First-principles data

Within r2SCAN meta-GGA, BaPd₃Sb₂ (space group C2/m) is found to have a unscreened plasma energy of free electrons of 3.37 eV, a least unscreened plasma energy over polarisations of 2.03 eV, a lowest plasmon of 12.16 eV, a plasmonic quality −ε1/ε2 at 633 nm of 0.18, a sunlight absorbed by an opaque piece of 46 % and a daylight through a 10 nm film of 42 %.

Within r2SCAN meta-GGA, Cu₃Ti₂Nb₂O₁₂ (space group C2/m) is found to have an energy of formation of -2.33 eV/atom.